chalcopyrite AlAgS₂ was studied in r2SCAN+D4, where its formation enthalpy equals -0.91 eV atom⁻¹.